{"formula": "L12 LaPd3", "sg": "Pm-3m", "case": "biaxially strained by -3% in the (001) plane", "xc": "r²SCAN", "remark": "doubtful", "density of states within about 0.2 eV of the Fermi level [states/eV per atom]": 0.232}
{"formula": "MnS2", "sg": "R-3m", "xc": "rev-vdW-DF2", "density of states within about 0.2 eV of the Fermi level [states/eV per atom]": 0.406, "mean Fermi velocity [10⁵ m/s]": 2.574, "spin polarisation near the Fermi level [%]": -20.80, "largest spin moment on one atom [μB]": 2.712, "energy relative to the pyrite structure [meV/atom]": -0.500, "experiment": "MnS2 (pyrite, Pa-3): ordered moment = 5 μB (for Mn)"}
{"formula": "Ti2CuAl", "sg": "Pmmm", "case": "[001], [100] shear strain component = +4.5%", "xc": "r²SCAN", "density of states within about 0.2 eV of the Fermi level [states/eV per atom]": 0.908}
{"formula": "Ni2CuAg", "sg": "F-43m", "xc": "LDA", "density of states within about 0.2 eV of the Fermi level [states/eV per atom]": 1.304, "mean Fermi velocity [10⁵ m/s]": 1.590, "spin polarisation near the Fermi level [%]": -26.36, "largest spin moment on one atom [μB]": 0.135}
{"formula": "WNbSe4", "case": "sheet", "xc": "r²SCAN", "density of states within about 0.2 eV of the Fermi level [states/eV per atom]": 0.600}
{"formula": "TiTa3Mo4", "sg": "Cmm2", "xc": "LDA", "density of states within about 0.2 eV of the Fermi level [states/eV per atom]": 0.940}
{"formula": "NbS2", "case": "two-dimensional crystal", "xc": "r²SCAN", "density of states within about 0.2 eV of the Fermi level [states/eV per atom]": 0.945, "mean in-plane Young's modulus of the sheet [N/m]": 92.64}
{"formula": "Ni3Hg2Ga", "sg": "P4/mmm", "case": "+1.5% uniaxial strain along [110]", "xc": "LDA", "density of states within about 0.2 eV of the Fermi level [states/eV per atom]": 0.576}
{"formula": "NbN", "sg": "P-62m", "xc": "PBE", "density of states within about 0.2 eV of the Fermi level [states/eV per atom]": 0.147, "energy relative to the WC type structure [meV/atom]": -11.38}
{"formula": "Ti2SiGe", "sg": "Pmmm", "case": "[001], [010] shear strain component = +2.25%", "xc": "r²SCAN", "density of states within about 0.2 eV of the Fermi level [states/eV per atom]": 0.525, "energy relative to the unstrained cell [meV/atom]": -0.468, "shear stress [GPa]": -0.350}
{"formula": "Cd3Zn3As4", "sg": "P-42m", "xc": "r²SCAN", "remark": "doubtful", "density of states within about 0.2 eV of the Fermi level [states/eV per atom]": 0.108}
{"formula": "Ti2SSe3", "case": "two-dimensional crystal, -0.75% in-plane uniaxial strain perpendicular to the shortest lattice vector", "xc": "GFN1-xTB (tight binding)", "density of states within about 0.2 eV of the Fermi level [states/eV per atom]": 0.417, "energy relative to the unstrained cell [meV/atom]": 0.302, "uniaxial stress, positive in tension [N/m]": -0.261}
{"formula": "TiTaC2", "sg": "Pmmn", "xc": "r²SCAN", "density of states within about 0.2 eV of the Fermi level [states/eV per atom]": 0.284}
{"formula": "CoPS3", "sg": "C2/m", "xc": "LDA", "density of states within about 0.2 eV of the Fermi level [states/eV per atom]": 0.410}
{"formula": "SrCuP", "sg": "P63/mmc", "xc": "r²SCAN", "density of states within about 0.2 eV of the Fermi level [states/eV per atom]": 0.073}
{"formula": "HfTiSi4", "sg": "Amm2", "case": "+0.75% uniaxial strain along [100]", "xc": "r²SCAN+rVV10", "density of states within about 0.2 eV of the Fermi level [states/eV per atom]": 0.211}